{"compound": "amorphous Ga-Zn oxide (Ga:Zn = 2:1)", "system": "O atom (of a hydroxyl; neighbours Ga at 1.84 Å (which has 4 O), Ga at 1.92 Å (5 O); H at 0.993 Å; 0.99 Å from the defect) at interstitial H (charge +1; as a hydroxyl; nearest metals Ga at 2.3 Å, Ga at 2.4 Å, Ga at 2.6 Å, Ga at 3.3 Å and Ga at 3.3 Å)", "method": "r²SCAN", "remark": "such values missed their lab check; a learned potential made the glass", "¹⁷O quadrupole coupling C_Q (eQV_zz/h) [MHz]": 7.75, "asymmetry η_Q of the quadrupole coupling tensor": 0.42}
{"compound": "amorphous In-Zn-O with In:Zn = 1:3", "system": "O atom (bonded to 1 In and 3 Zn; 2.77 Å from the defect) at interstitial H (charge -1; as a hydroxyl; nearest metals Zn at 2.3 Å, Zn at 2.4 Å, Zn at 2.4 Å, In at 2.7 Å and Zn at 2.8 Å)", "method": "LAK on r²SCAN geometries", "remark": "such values missed their lab check; a learned potential made the glass; it may ionize in a larger cell; metals trap two of the electrons, and in HSE06 such forms are almost never as stable as charge +1; includes a lasting rearrangement of the glass", "¹⁷O quadrupole coupling C_Q (eQV_zz/h) [MHz]": 2.89}